Computed values

Crystal	System	Functional	Remark	Transition level above valence band of Si (+1/-1) [eV]
H_i in the interfacial region of SiO2 on Si(110)	0.0 Å into the Si from interface 2, bonded to 1 O at charge +1, bonded to 1 Si at charge -1	TASK	one site in one model; its depth differs with its charge; the same calculation in HSE06 missed its lab check	0.45